Li4NiMoO6 [C2] by r2SCAN+U => calculated Eg 2.09 eV
Dy3 In1 S6 [Pnnm] by HSE06 (remark: 4f levels left out) => calculated Eg 1.79 eV
Hg2(H2S)(SH) [P1] by r2SCAN+rVV10 => R at λ = 450 nm 24 %, R at λ = 550 nm 21 %, R at λ = 633 nm 23 %, R at λ = 650 nm 27 %
Ba1 F6 Ni2 [P-31m] by r2SCAN+U => bandgap pressure coefficient αP 1.2 meV/GPa, calculated slope of Eg versus the natural logarithm of volume -0.09 eV, calculated direct-gap volume deformation potential aV -0.33 eV, fractional change in magnetic moment per fractional change in volume -0.01, B 71.6 GPa
Ba1 O5 Tm2 Zn1 [Pnma] by r2SCAN => me* along b 0.65 m0, effective electron mass in the c direction 0.88 m0, effective electron mass in the a direction 1.3 m0
K2 La1 Np1 Te4 [P2/m] by r2SCAN+rVV10 => net magnetization 0.50 μB per atom
Pd2Ag [C2/m] by r2SCAN => CIE 1976 lightness 81, a* coordinate in CIELAB color space 0.00, CIE 1976 b* coordinate 4, chroma in the CIE L*a*b* colour space 4
Co4 Mg1 Zr1 [F-43m] by r2SCAN => net magnetization 0.88 μB per atom